{"compound": "KFe2S3", "space_group": "Cmcm", "method": "DFT-r2SCAN", "density [g/cm³]": 2.97, "energy above competing phases [meV/atom]": -32, "cohesive energy [eV/atom]": 4.08, "measured": "density = 3.1 g/cm³ (rasvumite)"}
{"compound": "orthorhombic CrB", "method": "DFT-r2SCAN", "density [g/cm³]": 6.31, "energy above competing phases [meV/atom]": 7, "cohesive energy [eV/atom]": 5.26, "states at Fermi level [per eV per atom]": 0.53, "measured": "density = 6.2 g/cm³ (single crystal)"}
{"compound": "LiTaTeO6", "space_group": "R3", "method": "DFT-r2SCAN", "density [g/cm³]": 6.73, "energy above competing phases [meV/atom]": -19, "cohesive energy [eV/atom]": 5.28}
{"compound": "YAgSb2", "space_group": "P4/nmm", "method": "DFT-r2SCAN", "density [g/cm³]": 7.43, "energy above competing phases [meV/atom]": -5, "cohesive energy [eV/atom]": 3.72, "states at Fermi level [per eV per atom]": 0.27}